formula  symmetry  experiment  method  result
ZrSnTe  P4/nmm  density = 7.826 g/cm³ (tetragonal, calculated from X-ray cell)  r²SCAN  crystallographic density Dx 7.61 g/cc; energy above the convex hull of competing phases -31 meV per atom; cohesive energy (E_coh) 4.52 eV atom⁻¹; Fermi-level density of states 0.22 per eV per atom
KBaBN₂  Cmcm  -  GGA-PBE  crystallographic density Dx 3.71 g/cc; energy above the convex hull of competing phases 5 meV per atom; cohesive energy (E_coh) 4.70 eV atom⁻¹
Na₃AuS₂  R-3c  -  r²SCAN  crystallographic density Dx 3.95 g/cc; energy above the convex hull of competing phases -20 meV per atom; cohesive energy (E_coh) 3.16 eV atom⁻¹
LaYCu₄  P6/mmm  -  r²SCAN  crystallographic density Dx 6.88 g/cc; cohesive energy (E_coh) 4.15 eV atom⁻¹; Fermi-level density of states 0.54 per eV per atom
NaCl-type GdS  -  density = 7.26 g/cm³ (cubic), cohesive energy = 266 kcal/mol, or 5.77 eV per atom (mass spectrometry)  r²SCAN  crystallographic density Dx 7.20 g/cc; energy above the convex hull of competing phases -246 meV per atom; cohesive energy (E_coh) 5.76 eV atom⁻¹; Fermi-level density of states 0.45 per eV per atom
RbOH  Pnma  RbOH (P21/m): density = 3.203 g/cm³ (284 K)  r²SCAN  crystallographic density Dx 3.39 g/cc; cohesive energy (E_coh) 3.37 eV atom⁻¹
TlHgCl3  Pnma  -  r2SCAN+rVV10  crystallographic density Dx 6.34 g/cc; energy above the convex hull of competing phases -15 meV per atom; cohesive energy (E_coh) 2.43 eV atom⁻¹
Na₃PO₄  I-43m  Na3PO4 (P-421c): cohesive energy = 3550.7 kJ/mol (enthalpy of atomisation at 298 K)  r²SCAN  crystallographic density Dx 2.88 g/cc; cohesive energy (E_coh) 4.53 eV atom⁻¹
RhPtGe  Pnma  -  r²SCAN  crystallographic density Dx 14.07 g/cc; energy above the convex hull of competing phases 72 meV per atom; cohesive energy (E_coh) 5.44 eV atom⁻¹; Fermi-level density of states 0.49 per eV per atom
Li₅HO₂  Imm2  -  r²SCAN  crystallographic density Dx 1.54 g/cc; energy above the convex hull of competing phases 47 meV per atom
NdNiIn₂  Cmcm  -  r²SCAN  crystallographic density Dx 8.27 g/cc; energy above the convex hull of competing phases -1 meV per atom; Fermi-level density of states 0.55 per eV per atom
CrMn  Pm-3m  -  r2SCAN+rVV10  crystallographic density Dx 6.42 g/cc; cohesive energy (E_coh) 3.58 eV atom⁻¹; Fermi-level density of states 0.652 per eV per atom